{"formula": "W₂NbS₆", "sg": "Cm", "case": "constrained to the NbW₂Se₆ lattice", "xc": "r2SCAN+rVV10", "mean nearest-neighbour distance [Å]": 2.440, "⟨d⟩ from the S site to its 3 NNs [Å]": 2.460}
{"formula": "alpha-SnSe", "case": "+1.12% [010]/[001] shear strain", "xc": "r2SCAN+rVV10", "mean nearest-neighbour distance [Å]": 2.755, "shortest Sn–X distance (X in the first shell) [Å]": 2.755, "maximum distance from Sn to its first-shell neighbors [Å]": 2.778}
{"formula": "montroydite (HgO)", "case": "-2.4% [010] uniaxial strain, lateral dimensions fixed", "xc": "r2SCAN+D3(BJ)", "mean nearest-neighbour distance [Å]": 2.061, "shortest O–X distance (X in the first shell) [Å]": 2.061, "maximum distance from O to its first-shell neighbors [Å]": 2.069}
{"formula": "SnMgPb₂Se₂S₂", "sg": "Pm", "case": "constrained to the Pb₂CdSnSe₂S₂ lattice", "xc": "DFT (PBEsol)", "mean nearest-neighbour distance [Å]": 2.831, "⟨d⟩ from the Mg site to its 6 NNs [Å]": 2.785}
{"formula": "Hf2Rh", "sg": "I4/mmm", "case": "on the lattice of Ti2Rh", "xc": "r2SCAN meta-GGA", "mean nearest-neighbour distance [Å]": 2.660, "⟨d⟩ from the Hf site to its 14 NNs [Å]": 2.898}
{"formula": "VSTe", "sg": "I212121", "case": "on the lattice of SnSTe", "xc": "r2SCAN meta-GGA", "mean nearest-neighbour distance [Å]": 2.338, "⟨d⟩ from the V site to its 2 NNs [Å]": 2.219}
{"formula": "TiWCSi", "sg": "R3m", "case": "on the lattice of ZrWCSi", "xc": "r2SCAN meta-GGA", "mean nearest-neighbour distance [Å]": 2.302, "⟨d⟩ from the Ti site to its 3 NNs [Å]": 2.179}
{"formula": "Ti3GeO", "sg": "Pm-3m", "case": "on the lattice of Ti3PbO", "xc": "r2SCAN meta-GGA", "mean nearest-neighbour distance [Å]": 2.303, "⟨d⟩ from the Ge site to its 12 NNs [Å]": 3.008}